1. rhombohedral Ge2HfZr [#166], neutral Hf-on-Zr antisite, 28-atom cell: HSE06 density of states within about 0.4 eV of the Fermi energy 0.188 states/eV per atom
2. hexagonal La2LuO6Sc [#187], O-site S (next to 3 Lu), 1 in 24: SevenNet-0 (machine-learned potential) energy of substitution 3.44 eV
3. tetragonal CdHgMg2Te4 [#82], Te-site Bi, 1 in 16: PET-OMat-S (machine-learned potential) energy of substitution 1.79 eV
4. cubic AlCr6Ge [#200]: WC density of states within about 0.4 eV of the Fermi energy 0.699 states/eV per atom
5. monoclinic GaIn7P8 [#8]: SCAN0 calculated largest energy gap near the Fermi level 2.238 eV, calculated energy gap between occupied and unoccupied states 2.238 eV
6. IrNiSi [P4/nmm], (100) surface, 12.2 Å film: r²SCAN E_surf 2.23 J m-2
7. monoclinic Al5P4Sb [#8], neutral P monovacancy (site 3 of 4), 50-atom cell: r2SCAN+D3(BJ)-ATM net spin magnetisation per cell 1 μ_B, maximum site-projected spin moment 0.124 μ_B
8. orthorhombic InZn5Zr6 [#71], (001) surface, 13.1 Å film: r²SCAN E_surf 1.77 J m-2
9. Sr2Pt3ZnGe4 [P-4m2]: PET-MAD-S 1.6 (machine-learned potential) E_f -0.76 eV per atom
10. trigonal I2La2Pb [#164], isolated sheet, 1 layer: r2SCAN+D3(BJ) cleaving energy 0.20 J m-2
11. orthorhombic Ga3MgSn4Sr2 [#21], neutral Sn monovacancy (site 3 of 3), 30-atom cell: r²SCAN density of states within about 0.4 eV of the Fermi energy 0.380 states/eV per atom
12. cubic P3Ti4 [#220], neutral N in an interstitial position, 28-atom cell: OFR2 density of states within about 0.4 eV of the Fermi energy 0.646 states/eV per atom
13. Mg2In9Sn [P4/mmm], neutral In vacancy (site 4 of 4), 24-atom cell, from the pure elements: TM (remark: doubtful: it includes the strain energy of another functional's geometry) formation enthalpy 0.84 eV
14. trigonal BaGeIrO6 [#149], (11-20) surface, 7.7 Å film: PBEsol (remark: not the ground state) net magnetization 0.16 μ_B/atom
15. Li2CaBr4 [C2/m], (110) surface, 8.1 Å film: PBEsol+D3(BJ) electron affinity χ 2.41 eV
16. SbH4I [P4/nmm]: PET-OMAD-S+D3(BJ) (machine-learned potential) volume per atom 15.2 Å³/atom